- MgPbLi2P2O8 (P-3, #147), under uniaxial strain of +1.6% in the [11-20] direction: HSE06@PBE theoretical min. direct gap 6.385 eV
- BiMg3 (Pm-3m, #221), cell parameters taken from Mg3Sb: r2SCAN meta-GGA (remark: doubtful) Fermi velocity averaged over the Fermi surface 10.13 10⁵ m/s